Simulation summary

## the gas-phase dissociative electron attachment e⁻ + Pt(CO)2(NCMe) → Pt(CO)2⁻ + MeCN, NCMe: acetonitrile
PBE0-D3(BJ)//ωB97X-D3(BJ) results
remark: not checked against measurements
minimum energy thermochemically required for the reaction at 0 K: -0.61 eV